At the hybrid DFT (HSE06) level, Mg2CdSe3 [I-4m2] shows a theoretical smallest valence-to-conduction band separation at the same k-point of 2.81 eV.